Relaxed structures from a DFT study of SiF3 adsorbed on Si-terminated IrSi(011) (axes b < a < c) precovered with 15.3 Si per nm²

They can include metastable forms and reference structures, such as a clean host or a free molecule. Learned potentials proposed many of the starting structures, and made any amorphous part.

A slab (F3Ir48Si73), relaxed in rev-vdW-DF2 with the first 48 atoms held:
124
Lattice="13.176 0 0 -5.5698 11.9409 0 0 0 27.5" pbc="T T F"
Si 6.923 2.416 6
Si -0.296 2.818 6
Si 2.237 5.401 6
Si 8.194 5.803 6
Si -2.449 8.386 6
Si 3.507 8.788 6
Si 6.04 11.371 6
Si -1.179 11.774 6
Ir 0.398 0.6 6.788
Ir 4.62 2.107 6.788
Ir 8.888 3.585 6.788
Ir -0.066 5.092 6.788
Ir 4.201 6.571 6.788
Ir 8.423 8.078 6.788
Ir -0.485 9.556 6.788
Ir 3.737 11.063 6.788
Ir 6.696 0.194 7.05
Ir 10.963 1.672 7.05
Ir 2.009 3.179 7.05
Ir 6.277 4.657 7.05
Ir -2.677 6.164 7.05
Ir 1.59 7.643 7.05
Ir 5.812 9.15 7.05
Ir -3.096 10.628 7.05
Si 2.703 0.961 7.837
Si 8.66 1.364 7.837
Si 11.193 3.947 7.837
Si 3.973 4.349 7.837
Si 6.506 6.932 7.837
Si -0.713 7.334 7.837
Si 1.82 9.917 7.837
Si 7.777 10.319 7.837
Si 12.434 0.724 8.916
Si 5.215 1.126 8.916
Si 7.747 3.709 8.916
Si 0.528 4.111 8.916
Si 3.061 6.694 8.916
Si 9.018 7.096 8.916
Si -1.625 9.68 8.916
Si 4.331 10.082 8.916
Ir 10.131 0.415 9.704
Ir 1.222 1.894 9.704
Ir 5.444 3.401 9.704
Ir 9.712 4.879 9.704
Ir 0.758 6.386 9.704
Ir 5.025 7.864 9.704
Ir -3.929 9.371 9.704
Ir 0.339 10.849 9.704
Ir 2.826 4.488 9.949
Ir 6.648 10.464 9.943
Ir 3.323 0.019 10.016
Ir 7.531 1.503 10.012
Ir -1.363 2.998 9.956
Ir 7.101 5.961 10.023
Ir -1.833 7.503 10.011
Ir 2.422 8.941 9.969
Si 3.487 2.313 10.716
Si 9.519 2.657 10.681
Si -1.178 5.293 10.655
Si 7.309 8.26 10.699
Si 0.187 8.598 10.748
Si -4.546 11.602 10.722
Si 4.805 5.623 10.755
Si 2.616 11.212 10.788
Si 0.16 2.009 11.8
Si 8.514 4.968 11.811
Si 1.365 5.498 11.842
Si 3.865 8.001 11.823
Si -0.786 10.982 11.845
Si 5.154 11.354 11.8
Si 6.04 2.46 11.859
Si -3.35 8.348 11.851
Ir 11.007 1.675 12.501
Ir 5.847 9.182 12.546
Ir -2.697 6.112 12.616
Ir -3.102 10.629 12.59
Ir 6.721 0.223 12.737
Ir 2.068 3.276 12.727
Ir -0.594 4.19 12.702
Ir 4.077 1.232 12.764
Ir 8.32 2.7 12.773
Ir 3.648 5.79 12.82
Ir 7.856 7.201 12.789
Ir 1.625 7.727 12.829
Ir -1.079 8.684 12.769
Ir 7.459 11.714 12.842
Ir 6.254 4.719 12.856
Ir 3.262 10.239 12.941
Si 9.161 0.563 13.602
Si 4.348 3.514 13.638
Si 10.377 3.801 13.554
Si -0.46 6.459 13.591
Si 5.564 7.007 13.639
Si 8.166 9.505 13.613
Si 0.853 9.957 13.623
Si 1.803 0.957 13.688
Si 0.489 3.198 14.623
Si 12.067 1.365 14.686
Si 7.847 4.176 14.726
Si 9.471 5.956 14.828
Si 4.953 9.361 14.781
Si 2.416 4.437 15.042
Si -2.846 10.395 15.008
Si 1.864 6.748 15.051
Si 2.614 8.973 15.143
Si 6.551 0.457 15.167
Si 4.483 1.507 15.237
Si 6.677 10.961 15.241
Si 7.84 7.553 15.332
Si -0.974 9.014 15.293
Si 8.417 1.939 15.435
Si 5.801 5.049 15.381
Si 10.633 3.025 15.803
Si -0.374 6.759 15.929
Si 2.465 0.596 15.953
Si 5.633 7.299 16.141
Si 8.428 9.631 16.17
Si 0.872 10.233 16.183
Si 4.221 3.603 16.297
Si -2.157 5.307 16.552
F 8.504 5.593 18.59
Si 10.058 5.974 18.566
F -3.034 7.558 18.768
F -2.466 5.31 19.86

A slab (F3Ir48Si73), relaxed in rev-vdW-DF2 with the first 48 atoms held:
124
Lattice="13.176 0 0 -5.5698 11.9409 0 0 0 27.5" pbc="T T F"
Si 6.923 2.416 6
Si -0.296 2.818 6
Si 2.237 5.401 6
Si 8.194 5.803 6
Si -2.449 8.386 6
Si 3.507 8.788 6
Si 6.04 11.371 6
Si -1.179 11.774 6
Ir 0.398 0.6 6.788
Ir 4.62 2.107 6.788
Ir 8.888 3.585 6.788
Ir -0.066 5.092 6.788
Ir 4.201 6.571 6.788
Ir 8.423 8.078 6.788
Ir -0.485 9.556 6.788
Ir 3.737 11.063 6.788
Ir 6.696 0.194 7.05
Ir 10.963 1.672 7.05
Ir 2.009 3.179 7.05
Ir 6.277 4.657 7.05
Ir -2.677 6.164 7.05
Ir 1.59 7.643 7.05
Ir 5.812 9.15 7.05
Ir -3.096 10.628 7.05
Si 2.703 0.961 7.837
Si 8.66 1.364 7.837
Si 11.193 3.947 7.837
Si 3.973 4.349 7.837
Si 6.506 6.932 7.837
Si -0.713 7.334 7.837
Si 1.82 9.917 7.837
Si 7.777 10.319 7.837
Si 12.434 0.724 8.916
Si 5.215 1.126 8.916
Si 7.747 3.709 8.916
Si 0.528 4.111 8.916
Si 3.061 6.694 8.916
Si 9.018 7.096 8.916
Si -1.625 9.68 8.916
Si 4.331 10.082 8.916
Ir 10.131 0.415 9.704
Ir 1.222 1.894 9.704
Ir 5.444 3.401 9.704
Ir 9.712 4.879 9.704
Ir 0.758 6.386 9.704
Ir 5.025 7.864 9.704
Ir -3.929 9.371 9.704
Ir 0.339 10.849 9.704
Ir -1.366 2.993 9.915
Ir 3.322 0.023 10.022
Ir 7.525 1.504 9.995
Ir 2.82 4.488 9.963
Ir 7.104 5.971 10.039
Ir -1.83 7.482 10
Ir 2.43 8.95 9.967
Ir 6.65 10.457 9.957
Si 9.513 2.67 10.641
Si 3.476 2.326 10.71
Si 7.31 8.261 10.724
Si 0.181 8.602 10.726
Si -4.547 11.612 10.73
Si -1.16 5.242 10.76
Si 4.809 5.619 10.757
Si 2.614 11.219 10.767
Si 0.151 2.084 11.802
Si 8.527 4.978 11.812
Si 1.369 5.503 11.846
Si 3.909 8.004 11.822
Si -0.804 10.992 11.844
Si 5.164 11.326 11.787
Si 6.004 2.466 11.856
Si -3.348 8.36 11.852
Ir 11.01 1.686 12.395
Ir -2.694 6.133 12.602
Ir 5.862 9.189 12.611
Ir 6.719 0.22 12.683
Ir 4.054 1.243 12.743
Ir 8.297 2.679 12.721
Ir -3.096 10.639 12.655
Ir 2.01 3.312 12.807
Ir 3.656 5.79 12.829
Ir 7.866 7.187 12.827
Ir 1.654 7.756 12.751
Ir -1.072 8.691 12.764
Ir 7.46 11.721 12.847
Ir 6.264 4.712 12.872
Ir 3.263 10.245 12.898
Ir -0.602 4.344 13.018
Si 10.321 3.725 13.536
Si 9.157 0.558 13.562
Si 4.338 3.514 13.637
Si 8.181 9.491 13.618
Si 0.866 9.972 13.586
Si 1.807 0.944 13.663
Si -0.37 6.616 13.675
Si 5.578 6.982 13.665
Si 12.027 1.284 14.602
Si 7.869 4.133 14.721
Si 0.508 3.091 14.802
Si 9.532 5.89 14.818
Si 4.965 9.237 14.86
Si 1.901 6.758 14.986
Si 6.523 0.401 15.108
Si 2.425 4.424 15.082
Si 2.625 8.979 15.096
Si -2.85 10.319 15.052
Si 4.493 1.514 15.214
Si 6.646 10.868 15.203
Si -0.947 8.955 15.279
Si 8.37 1.881 15.408
Si 5.832 5.016 15.384
Si 7.906 7.487 15.36
Si -1.464 4.925 15.485
Si 2.519 0.541 15.887
Si 10.605 2.791 15.852
Si -0.194 6.841 16.181
Si 5.706 7.237 16.204
Si 8.408 9.591 16.199
Si 0.889 10.206 16.172
Si 4.249 3.595 16.32
F -0.044 0.877 17.968
Si 1.554 0.968 17.983
F 1.9 2.433 18.52
F -3.509 11.882 19.094

A slab (F3Ir48Si73), relaxed in rev-vdW-DF2 with the first 48 atoms held:
124
Lattice="13.176 0 0 -5.5698 11.9409 0 0 0 27.5" pbc="T T F"
Si 6.923 2.416 6
Si -0.296 2.818 6
Si 2.237 5.401 6
Si 8.194 5.803 6
Si -2.449 8.386 6
Si 3.507 8.788 6
Si 6.04 11.371 6
Si -1.179 11.774 6
Ir 0.398 0.6 6.788
Ir 4.62 2.107 6.788
Ir 8.888 3.585 6.788
Ir -0.066 5.092 6.788
Ir 4.201 6.571 6.788
Ir 8.423 8.078 6.788
Ir -0.485 9.556 6.788
Ir 3.737 11.063 6.788
Ir 6.696 0.194 7.05
Ir 10.963 1.672 7.05
Ir 2.009 3.179 7.05
Ir 6.277 4.657 7.05
Ir -2.677 6.164 7.05
Ir 1.59 7.643 7.05
Ir 5.812 9.15 7.05
Ir -3.096 10.628 7.05
Si 2.703 0.961 7.837
Si 8.66 1.364 7.837
Si 11.193 3.947 7.837
Si 3.973 4.349 7.837
Si 6.506 6.932 7.837
Si -0.713 7.334 7.837
Si 1.82 9.917 7.837
Si 7.777 10.319 7.837
Si 12.434 0.724 8.916
Si 5.215 1.126 8.916
Si 7.747 3.709 8.916
Si 0.528 4.111 8.916
Si 3.061 6.694 8.916
Si 9.018 7.096 8.916
Si -1.625 9.68 8.916
Si 4.331 10.082 8.916
Ir 10.131 0.415 9.704
Ir 1.222 1.894 9.704
Ir 5.444 3.401 9.704
Ir 9.712 4.879 9.704
Ir 0.758 6.386 9.704
Ir 5.025 7.864 9.704
Ir -3.929 9.371 9.704
Ir 0.339 10.849 9.704
Ir -1.366 2.994 9.915
Ir 3.322 0.023 10.022
Ir 7.525 1.504 9.995
Ir 2.821 4.488 9.963
Ir 7.104 5.971 10.039
Ir -1.83 7.482 10
Ir 2.431 8.95 9.968
Ir 6.65 10.457 9.957
Si 9.513 2.67 10.642
Si 3.476 2.326 10.71
Si 7.31 8.261 10.725
Si 0.181 8.602 10.726
Si -4.547 11.612 10.73
Si -1.16 5.242 10.76
Si 4.809 5.62 10.757
Si 2.614 11.22 10.767
Si 0.151 2.085 11.803
Si 8.528 4.979 11.813
Si 1.369 5.503 11.847
Si 3.91 8.004 11.822
Si -0.803 10.993 11.845
Si 5.165 11.326 11.787
Si 6.005 2.467 11.857
Si -3.348 8.361 11.852
Ir 11.011 1.686 12.395
Ir -2.694 6.134 12.603
Ir 5.862 9.189 12.611
Ir 6.719 0.22 12.684
Ir 4.054 1.243 12.743
Ir 8.298 2.679 12.721
Ir -3.095 10.639 12.655
Ir 2.01 3.313 12.807
Ir 3.657 5.791 12.829
Ir 7.866 7.188 12.827
Ir 1.655 7.756 12.751
Ir -1.071 8.692 12.764
Ir 7.46 11.721 12.847
Ir 6.265 4.712 12.872
Ir 3.264 10.246 12.899
Ir -0.602 4.345 13.018
Si 10.321 3.724 13.538
Si 9.157 0.559 13.562
Si 4.338 3.515 13.637
Si 8.182 9.491 13.618
Si 0.866 9.972 13.586
Si 1.807 0.945 13.663
Si -0.369 6.616 13.676
Si 5.579 6.982 13.666
Si 12.027 1.284 14.602
Si 7.87 4.133 14.722
Si 0.508 3.091 14.802
Si 9.533 5.889 14.819
Si 4.965 9.237 14.861
Si 1.902 6.758 14.986
Si 6.525 0.401 15.109
Si 2.425 4.424 15.083
Si 2.625 8.979 15.096
Si -2.849 10.317 15.052
Si 4.495 1.514 15.214
Si 6.647 10.868 15.203
Si -0.946 8.954 15.279
Si 8.371 1.881 15.409
Si 5.834 5.017 15.386
Si 7.907 7.487 15.361
Si -1.462 4.925 15.485
Si 2.522 0.539 15.886
Si 10.606 2.791 15.854
Si -0.192 6.84 16.183
Si 5.707 7.237 16.204
Si 8.408 9.591 16.199
Si 0.89 10.206 16.174
Si 4.251 3.595 16.32
F -0.051 0.864 17.953
Si 1.546 0.971 17.977
F 1.874 2.443 18.503
F -3.513 11.9 19.099

A slab (F3Ir48Si73), relaxed in rev-vdW-DF2 with the first 48 atoms held:
124
Lattice="13.176 0 0 -5.5698 11.9409 0 0 0 27.5" pbc="T T F"
Si 6.923 2.416 6
Si -0.296 2.818 6
Si 2.237 5.401 6
Si 8.194 5.803 6
Si -2.449 8.386 6
Si 3.507 8.788 6
Si 6.04 11.371 6
Si -1.179 11.774 6
Ir 0.398 0.6 6.788
Ir 4.62 2.107 6.788
Ir 8.888 3.585 6.788
Ir -0.066 5.092 6.788
Ir 4.201 6.571 6.788
Ir 8.423 8.078 6.788
Ir -0.485 9.556 6.788
Ir 3.737 11.063 6.788
Ir 6.696 0.194 7.05
Ir 10.963 1.672 7.05
Ir 2.009 3.179 7.05
Ir 6.277 4.657 7.05
Ir -2.677 6.164 7.05
Ir 1.59 7.643 7.05
Ir 5.812 9.15 7.05
Ir -3.096 10.628 7.05
Si 2.703 0.961 7.837
Si 8.66 1.364 7.837
Si 11.193 3.947 7.837
Si 3.973 4.349 7.837
Si 6.506 6.932 7.837
Si -0.713 7.334 7.837
Si 1.82 9.917 7.837
Si 7.777 10.319 7.837
Si 12.434 0.724 8.916
Si 5.215 1.126 8.916
Si 7.747 3.709 8.916
Si 0.528 4.111 8.916
Si 3.061 6.694 8.916
Si 9.018 7.096 8.916
Si -1.625 9.68 8.916
Si 4.331 10.082 8.916
Ir 10.131 0.415 9.704
Ir 1.222 1.894 9.704
Ir 5.444 3.401 9.704
Ir 9.712 4.879 9.704
Ir 0.758 6.386 9.704
Ir 5.025 7.864 9.704
Ir -3.929 9.371 9.704
Ir 0.339 10.849 9.704
Ir -1.366 2.993 9.915
Ir 3.322 0.023 10.022
Ir 7.525 1.504 9.995
Ir 2.82 4.489 9.963
Ir 7.104 5.971 10.039
Ir -1.83 7.482 10
Ir 2.43 8.95 9.968
Ir 6.651 10.458 9.956
Si 9.513 2.67 10.642
Si 3.476 2.326 10.71
Si 7.31 8.261 10.724
Si 0.181 8.602 10.726
Si -4.547 11.612 10.73
Si -1.16 5.242 10.76
Si 4.809 5.619 10.757
Si 2.614 11.219 10.768
Si 0.151 2.085 11.803
Si 8.528 4.979 11.813
Si 1.369 5.503 11.847
Si 3.909 8.004 11.822
Si -0.803 10.993 11.845
Si 5.165 11.326 11.787
Si 6.005 2.467 11.857
Si -3.348 8.361 11.852
Ir 11.011 1.686 12.395
Ir -2.694 6.134 12.603
Ir 5.862 9.188 12.609
Ir 6.719 0.22 12.684
Ir 4.054 1.243 12.743
Ir 8.298 2.68 12.721
Ir -3.095 10.64 12.655
Ir 2.01 3.313 12.807
Ir 3.656 5.791 12.829
Ir 7.866 7.188 12.827
Ir 1.654 7.757 12.751
Ir -1.071 8.692 12.764
Ir 7.46 11.721 12.847
Ir 6.264 4.713 12.872
Ir 3.264 10.246 12.9
Ir -0.602 4.345 13.018
Si 10.321 3.725 13.538
Si 9.157 0.56 13.563
Si 4.339 3.515 13.637
Si 8.182 9.492 13.618
Si 0.866 9.972 13.587
Si 1.807 0.945 13.663
Si -0.369 6.617 13.676
Si 5.579 6.983 13.665
Si 12.028 1.285 14.602
Si 7.87 4.133 14.721
Si 0.508 3.093 14.802
Si 9.532 5.89 14.819
Si 4.965 9.24 14.858
Si 1.902 6.759 14.986
Si 6.525 0.402 15.109
Si 2.426 4.424 15.083
Si 2.625 8.98 15.096
Si -2.849 10.319 15.052
Si 4.494 1.514 15.214
Si 6.647 10.869 15.204
Si -0.946 8.955 15.279
Si 8.371 1.882 15.409
Si 5.833 5.018 15.385
Si 7.906 7.488 15.361
Si -1.463 4.926 15.485
Si 2.521 0.54 15.887
Si 10.606 2.792 15.854
Si -0.193 6.841 16.182
Si 5.705 7.239 16.203
Si 8.408 9.592 16.199
Si 0.89 10.206 16.174
Si 4.251 3.596 16.32
F -0.047 0.871 17.962
Si 1.551 0.968 17.98
F 1.89 2.435 18.514
F -3.51 11.887 19.094

A slab (F3Ir48Si73), relaxed in rev-vdW-DF2 with the first 48 atoms held:
124
Lattice="13.176 0 0 -5.5698 11.9409 0 0 0 27.5" pbc="T T F"
Si 6.923 2.416 6
Si -0.296 2.818 6
Si 2.237 5.401 6
Si 8.194 5.803 6
Si -2.449 8.386 6
Si 3.507 8.788 6
Si 6.04 11.371 6
Si -1.179 11.774 6
Ir 0.398 0.6 6.788
Ir 4.62 2.107 6.788
Ir 8.888 3.585 6.788
Ir -0.066 5.092 6.788
Ir 4.201 6.571 6.788
Ir 8.423 8.078 6.788
Ir -0.485 9.556 6.788
Ir 3.737 11.063 6.788
Ir 6.696 0.194 7.05
Ir 10.963 1.672 7.05
Ir 2.009 3.179 7.05
Ir 6.277 4.657 7.05
Ir -2.677 6.164 7.05
Ir 1.59 7.643 7.05
Ir 5.812 9.15 7.05
Ir -3.096 10.628 7.05
Si 2.703 0.961 7.837
Si 8.66 1.364 7.837
Si 11.193 3.947 7.837
Si 3.973 4.349 7.837
Si 6.506 6.932 7.837
Si -0.713 7.334 7.837
Si 1.82 9.917 7.837
Si 7.777 10.319 7.837
Si 12.434 0.724 8.916
Si 5.215 1.126 8.916
Si 7.747 3.709 8.916
Si 0.528 4.111 8.916
Si 3.061 6.694 8.916
Si 9.018 7.096 8.916
Si -1.625 9.68 8.916
Si 4.331 10.082 8.916
Ir 10.131 0.415 9.704
Ir 1.222 1.894 9.704
Ir 5.444 3.401 9.704
Ir 9.712 4.879 9.704
Ir 0.758 6.386 9.704
Ir 5.025 7.864 9.704
Ir -3.929 9.371 9.704
Ir 0.339 10.849 9.704
Ir -1.369 2.991 9.913
Ir 3.322 0.028 10.031
Ir 7.529 1.51 10.016
Ir 2.822 4.482 9.97
Ir 7.1 5.971 10.034
Ir -1.822 7.492 9.992
Ir 2.434 8.951 9.977
Ir 6.648 10.456 9.957
Si 3.495 2.316 10.746
Si 9.518 2.663 10.652
Si -1.141 5.243 10.749
Si 7.299 8.27 10.723
Si 0.185 8.603 10.739
Si -4.55 11.614 10.727
Si 4.808 5.62 10.756
Si 2.608 11.227 10.769
Si 0.151 2.103 11.792
Si 8.523 4.999 11.798
Si 3.93 8.011 11.835
Si -3.34 8.392 11.824
Si 5.17 11.338 11.787
Si 6.037 2.468 11.867
Si 1.364 5.508 11.852
Si -0.78 11.021 11.854
Ir 11.028 1.697 12.446
Ir -2.672 6.18 12.544
Ir -3.087 10.632 12.643
Ir 6.736 0.244 12.728
Ir 5.869 9.209 12.662
Ir 4.069 1.275 12.832
Ir 8.365 2.684 12.785
Ir 2.027 3.314 12.821
Ir 3.68 5.787 12.832
Ir 7.873 7.193 12.797
Ir 1.666 7.749 12.77
Ir -1.051 8.717 12.785
Ir 7.47 11.718 12.847
Ir 6.302 4.704 12.891
Ir 3.258 10.24 12.875
Ir -0.587 4.351 12.988
Si 10.327 3.879 13.379
Si 9.183 0.529 13.577
Si 1.762 0.993 13.598
Si 8.202 9.484 13.613
Si 0.881 9.98 13.605
Si 4.363 3.543 13.664
Si -0.39 6.612 13.685
Si 5.604 6.969 13.676
Si 12.051 1.27 14.613
Si 0.497 3.122 14.821
Si 7.933 4.129 14.756
Si 9.657 5.843 14.816
Si 5.018 9.162 14.932
Si 1.889 6.728 14.997
Si -2.762 10.2 15.011
Si 2.453 4.414 15.088
Si 2.669 8.939 15.07
Si 6.659 0.388 15.169
Si 6.693 10.815 15.199
Si 4.684 1.572 15.264
Si 8.001 7.454 15.314
Si -0.869 8.877 15.336
Si 5.887 5.005 15.405
Si 8.495 1.871 15.453
Si -1.535 4.602 15.552
Si 2.724 0.478 15.657
Si 10.717 2.421 16.215
Si -0.239 6.688 16.152
Si 5.829 7.206 16.234
Si 8.484 9.553 16.189
Si 0.964 10.166 16.186
Si 4.282 3.621 16.358
Si 11.165 1.384 18.248
F 5.01 11.834 18.275
F -0.434 1.259 18.486
F 10.566 2.127 19.527

A slab (Ir48Si72), relaxed in rev-vdW-DF2 with the first 48 atoms held:
120
Lattice="13.176 0 0 -5.5698 11.9409 0 0 0 27.5" pbc="T T F"
Si 6.923 2.416 6
Si -0.296 2.818 6
Si 2.237 5.401 6
Si 8.194 5.803 6
Si -2.449 8.386 6
Si 3.507 8.788 6
Si 6.04 11.371 6
Si -1.179 11.774 6
Ir 0.398 0.6 6.788
Ir 4.62 2.107 6.788
Ir 8.888 3.585 6.788
Ir -0.066 5.092 6.788
Ir 4.201 6.571 6.788
Ir 8.423 8.078 6.788
Ir -0.485 9.556 6.788
Ir 3.737 11.063 6.788
Ir 6.696 0.194 7.05
Ir 10.963 1.672 7.05
Ir 2.009 3.179 7.05
Ir 6.277 4.657 7.05
Ir -2.677 6.164 7.05
Ir 1.59 7.643 7.05
Ir 5.812 9.15 7.05
Ir -3.096 10.628 7.05
Si 2.703 0.961 7.837
Si 8.66 1.364 7.837
Si 11.193 3.947 7.837
Si 3.973 4.349 7.837
Si 6.506 6.932 7.837
Si -0.713 7.334 7.837
Si 1.82 9.917 7.837
Si 7.777 10.319 7.837
Si 12.434 0.724 8.916
Si 5.215 1.126 8.916
Si 7.747 3.709 8.916
Si 0.528 4.111 8.916
Si 3.061 6.694 8.916
Si 9.018 7.096 8.916
Si -1.625 9.68 8.916
Si 4.331 10.082 8.916
Ir 10.131 0.415 9.704
Ir 1.222 1.894 9.704
Ir 5.444 3.401 9.704
Ir 9.712 4.879 9.704
Ir 0.758 6.386 9.704
Ir 5.025 7.864 9.704
Ir -3.929 9.371 9.704
Ir 0.339 10.849 9.704
Ir 2.828 4.484 9.948
Ir 6.652 10.468 9.947
Ir 3.324 0.022 10.028
Ir 7.533 1.507 10.021
Ir -1.364 2.999 9.951
Ir 7.101 5.96 10.021
Ir -1.83 7.514 10.011
Ir 2.421 8.942 9.97
Si -1.183 5.301 10.648
Si 3.505 2.307 10.741
Si 9.519 2.659 10.683
Si 7.311 8.263 10.695
Si -4.537 11.595 10.731
Si 4.807 5.621 10.755
Si 0.186 8.604 10.767
Si 2.61 11.216 10.797
Si 0.15 2.025 11.78
Si 8.519 4.975 11.816
Si 1.371 5.513 11.837
Si 3.87 8.01 11.826
Si 5.152 11.36 11.797
Si 6.037 2.454 11.869
Si -3.341 8.381 11.853
Si -0.778 11.009 11.869
Ir 11.013 1.681 12.492
Ir -2.693 6.122 12.602
Ir 5.853 9.191 12.553
Ir 2.069 3.293 12.724
Ir -0.592 4.199 12.684
Ir -3.09 10.63 12.658
Ir 6.743 0.233 12.766
Ir 4.078 1.262 12.843
Ir 8.332 2.705 12.789
Ir 3.656 5.801 12.819
Ir 7.865 7.204 12.768
Ir 1.633 7.735 12.844
Ir -1.063 8.697 12.803
Ir 7.458 11.718 12.847
Ir 6.269 4.728 12.856
Ir 3.271 10.239 12.943
Si 10.382 3.825 13.534
Si 9.183 0.561 13.607
Si 1.738 1.024 13.626
Si 4.355 3.551 13.638
Si -0.453 6.456 13.576
Si 5.579 7.007 13.638
Si 8.161 9.499 13.605
Si 0.864 9.969 13.643
Si 0.463 3.252 14.639
Si 12.053 1.377 14.684
Si 7.886 4.191 14.736
Si 4.969 9.342 14.792
Si 9.601 5.911 14.914
Si 2.425 4.457 15.021
Si -2.804 10.229 15.033
Si 1.8 6.744 15.093
Si 2.632 8.943 15.137
Si 6.682 0.462 15.204
Si 6.685 10.954 15.236
Si 4.673 1.594 15.263
Si 7.892 7.504 15.29
Si -0.897 8.94 15.347
Si 5.832 5.058 15.383
Si 8.54 1.961 15.451
Si 2.71 0.506 15.676
Si 10.746 3.166 15.802
Si -0.459 6.643 15.927
Si 5.691 7.299 16.142
Si 8.419 9.588 16.174
Si 0.924 10.225 16.2
Si 4.226 3.654 16.316
Si -2.277 5.369 16.926
